a-In–Ga–Zn–O with cation ratio In:Ga:Zn = 2:3:1, O atom (bonded to 1 In and 2 Zn; 3.05 Å from the defect) at an O vacancy holding one H (charge +1; as H on metal; the missing O was bonded to 1 In, 1 Ga and 2 Zn; nearest metals Zn at 1.9 Å, Zn at 2.0 Å, Ga at 2.1 Å, In at 2.4 Å and In at 3.3 Å) by LAK on r2SCAN geometries (remark: such values missed their lab check; a learned potential made the glass) => quadrupole coupling C_Q of ¹⁷O 4.21 MHz
amorphous In-Ga oxide (In:Ga = 1:5), O atom (bonded to 1 In and 2 Ga; 2.85 Å from the defect) at interstitial H (charge -1; as H on metal; nearest metals Ga at 1.6 Å, Ga at 2.9 Å, In at 3.4 Å, In at 3.4 Å and Ga at 3.5 Å) by HSE06 on r2SCAN geometries (remark: such values missed their lab check; a learned potential made the glass; usually not the lowest form at this charge) => quadrupole coupling C_Q of ¹⁷O 5.65 MHz
amorphous Ga-Zn mixed oxide with a molar Ga-to-Zn ratio of 1:1, O atom (bonded to 2 Ga and 2 Zn; 3.41 Å from the defect) at an O vacancy holding one H (charge -1; as H on metal; the missing O was bonded to 2 Ga and 1 Zn; nearest metals Ga at 1.2 Å, Ga at 1.7 Å, Zn at 2.7 Å, Ga at 3.5 Å and Zn at 3.6 Å) by HSE06 on r2SCAN geometries (remark: such values missed their lab check; a learned potential made the glass; metals trap two of the electrons) => quadrupole coupling C_Q of ¹⁷O -2.98 MHz
amorphous In-Ga oxide (In:Ga = 3:1), O atom (bonded to 4 In; 2.83 Å from the defect) at an O vacancy (charge +2; the missing O was bonded to 3 In and 1 Ga; nearest metals In at 2.2 Å, Ga at 2.2 Å, In at 2.3 Å, In at 2.5 Å and In at 3.3 Å) by r²SCAN (remark: such values missed their lab check; a learned potential made the glass; the structure isn't a minimum in HSE06) => quadrupole coupling C_Q of ¹⁷O 2.21 MHz, field-gradient asymmetry η 0.83
amorphous Ga-Zn oxide (Ga:Zn = 2:1), O atom (bonded to 2 Ga and 1 Zn; 3.89 Å from the defect) at an O vacancy with one H 3.4 Å away (charge +1; as H on metal; the missing O was bonded to 2 Ga and 1 Zn; the metals nearest to the vacant site are Ga at 1.7 Å, Ga at 2.0 Å, Zn at 2.1 Å, Ga at 3.3 Å and Zn at 3.4 Å) by HSE06 on r2SCAN geometries (remark: such values missed their lab check; a learned potential made the glass) => quadrupole coupling C_Q of ¹⁷O 5.56 MHz
amorphous In-Zn mixed oxide with a molar In-to-Zn ratio of 1:1, O atom (bonded to 1 In and 2 Zn; 3.93 Å from the defect) at an O vacancy (charge 0; the missing O was bonded to 1 In and 2 Zn; nearest metals Zn at 1.4 Å, Zn at 1.7 Å, In at 1.9 Å, Zn at 3.4 Å and Zn at 3.5 Å) by r²SCAN (remark: such values missed their lab check; a learned potential made the glass) => quadrupole coupling C_Q of ¹⁷O 5.20 MHz, field-gradient asymmetry η 0.68
a-In–Ga–Zn–O with cation ratio In:Ga:Zn = 3:1:1, O atom (bonded to 3 In and 1 Zn at 2.03 to 2.22 Å), quenched sample no. 8, free of defects by HSE06 on r2SCAN geometries (remark: such values missed their lab check; a learned potential made the glass) => quadrupole coupling C_Q of ¹⁷O 2.38 MHz
amorphous Ga-Zn oxide (Ga:Zn = 5:1), O atom (bonded to 2 Ga and 1 Zn at 1.83 to 2.04 Å), defect-free, quenched sample 6 by r²SCAN (remark: such values missed their lab check; a learned potential made the glass) => quadrupole coupling C_Q of ¹⁷O 5.77 MHz, field-gradient asymmetry η 0.61
amorphous In-Ga-Zn oxide (In:Ga:Zn = 3:2:1), O atom (bonded to 2 In and 1 Ga; 3.37 Å from the defect) at an O vacancy with one H 2.0 Å away (charge -1; as H on metal; the missing O was bonded to 3 In and 1 Ga; the metals nearest to the vacant site are Ga at 1.8 Å, In at 1.8 Å, In at 2.2 Å, In at 2.4 Å and Ga at 3.8 Å) by r²SCAN (remark: such values missed their lab check; a learned potential made the glass; it may ionize in a larger cell; metals trap two of the electrons, and in HSE06 such forms are almost never as stable as charge +1) => quadrupole coupling C_Q of ¹⁷O 6.01 MHz, field-gradient asymmetry η 0.31
In<sub>2</sub>O<sub>3</sub> in the amorphous state, O atom (bonded to 4 In; 3.50 Å from the defect) at interstitial H (charge +1; as a hydroxyl; nearest metals In at 2.4 Å, In at 2.7 Å, In at 2.7 Å, In at 2.8 Å and In at 2.8 Å) by LAK on r2SCAN geometries (remark: such values missed their lab check; a learned potential made the glass) => quadrupole coupling C_Q of ¹⁷O 0.81 MHz
Ga<sub>2</sub>O<sub>3</sub> in the amorphous state, O atom (bonded to 3 Ga; 2.86 Å from the defect) at an O vacancy holding one H (charge -1; as H on metal; the missing O was bonded to 3 Ga; nearest metals Ga at 1.4 Å, Ga at 1.5 Å, Ga at 2.6 Å, Ga at 2.8 Å and Ga at 3.4 Å) by LAK on r2SCAN geometries (remark: such values missed their lab check; a learned potential made the glass; the structure isn't a minimum in HSE06; metals trap two of the electrons) => quadrupole coupling C_Q of ¹⁷O 3.97 MHz
amorphous In-Ga mixed oxide with a molar In-to-Ga ratio of 2:1, O atom (bonded to 3 In; 3.07 Å from the defect) at an O vacancy holding one H (charge -1; as H on metal; the missing O was bonded to 2 In and 1 Ga; nearest metals In at 1.6 Å, Ga at 1.8 Å, In at 2.2 Å, In at 3.5 Å and In at 3.5 Å) by LAK on r2SCAN geometries (remark: such values missed their lab check; a learned potential made the glass; it may ionize in a larger cell; metals trap two of the electrons, and in HSE06 such forms are almost never as stable as charge +1) => quadrupole coupling C_Q of ¹⁷O 2.56 MHz